Compound  Space group  Case  Functional  Energy relative to the Pm order with 33% unlike pairs [meV/atom]
Al₃GaN₄  Pm  Pm chemical order, 38% hetero-pairs  PET-MAD-S 1.6 (machine-learned potential)  -0.593